Computed values

| Crystal | Symmetry | System | Method | Remark | Result |
|---|---|---|---|---|---|
| rhombohedral CrRu2Sn | No. 166 | - | PBEsol+DMFT | - | largest long-lived d-shell local moment in the paramagnetic state 2.747 μB; largest instantaneous d-shell magnetic moment 3.123 μB |
| Zr3Se | I-4 | - | DFT-PBEsol | - | D(E) averaged from about 0.4 eV below to about 0.4 eV above EF 0.820 states/eV per atom |
| AgAsS | Pnma | - | DFT-HSE06 | - | calculated electronic band gap 0.60 eV |
| ScMoC2 | - | (11-20) film, about 8 Å thick (on the ordered crystal's own axes), with Lu for the outermost Sc | DFT-HSE06 | - | D(E) averaged from about 0.2 eV below to about 0.2 eV above EF 0.149 states/eV per atom; near-EF spin polarization 94.05 %; highest spin moment of any atom 0.665 μB |
| tetragonal YNbSn(100) surface | No. 129 | 8.3 Å slab | MACE-MPA-0 (machine-learned potential) | - | surface energy per unit area 1.31 J m-2 |
| rhombohedral Nb2V3Mo2(0001) surface | No. 166 | 6.2 Å slab | SOGGA | doubtful: it includes the strain energy of another functional's geometry | surface energy per unit area 3.36 J m-2 |
| tetragonal MgTi2Rh3 | No. 123 | - | DFT-r2SCAN | - | D(E) averaged from about 0.4 eV below to about 0.4 eV above EF 0.739 states/eV per atom |
| monoclinic In2Ga4Te5Se | No. 8 | - | PET-OMAD-S+D3(BJ) (machine-learned potential) | - | bulk elastic modulus 32 GPa |